DFT results

At the r²SCAN+rVV10 level, Sc-substituted polar orthorhombic HfO2 with Sc on 12.5% of cation sites and 3.12% of the O sites vacant to compensate it (εxx = εyy = +2% referred to the polar phase's (001) plane, this phase's own lowest-energy orientation, one SQS realization, Hf28Sc4O62) shows an effective coordination number of Sc of 5.8, a mean Sc bond length of 2.128 Å, an effective coordination number of Hf of 6.5, a mean Hf bond length of 2.133 Å, an effective coordination number of O of 3.4 and a mean O bond length of 2.133 Å.
According to r²SCAN+rVV10, the antipolar Pbca phase of ZrO2 with Sc and V substituted on 3.12% and 3.12% of the cation sites, respectively (cell and ions relaxed to zero stress, single Zr30ScVO64 SQS cell) has an effective coordination number of Sc of 6.8, a mean Sc bond length of 2.170 Å, an effective coordination number of Zr of 6.8, a mean Zr bond length of 2.147 Å, an effective coordination number of V of 4.9 and a mean V bond length of 1.898 Å.